We ran r2SCAN+rVV10 on one N2 molecule in GeSe₂ with an amorphous structure (remark: not checked against measurements; a learned potential made the glass; in some cells counted from a lower form of the glass, or the top is approximate, as no saddle converged) and found that its energy barrier for diffusion along the easiest path through the glass (highest point minus lowest-energy site, median of 5 supercells) is 0.82 eV and its ZPE-corrected Ea for diffusion (energy maximum on the lowest-barrier route through the amorphous solid, relative to the deepest site, median of 5 cells) is 0.82 eV.

We ran PBE0-D3(BJ) on r2SCAN+rVV10 geometries on one triplet O2 molecule in Y₂O₃ with an amorphous structure (remark: not checked against measurements; a learned potential made the glass; the search can miss sites where the gas takes an electron or reacts; for the intact gas, which may also react with the glass; may be too low, as a cell with no path isn't counted; in some cells the gas reacts beyond the saddle, or the gas is partly an ion, which semilocal DFT favours, or some of the gas's spin passes to the glass, or a lower path may be missing, or counted from a lower form of the glass, or the top is approximate, as no saddle converged, or one of the path's saddles is unconfirmed, so the barrier may be too low, or the barrier is only a lower bound for its path) and found that its energy barrier for diffusion along the easiest path through the glass (highest point minus lowest-energy site, median of 3 supercells) is 2.20 eV.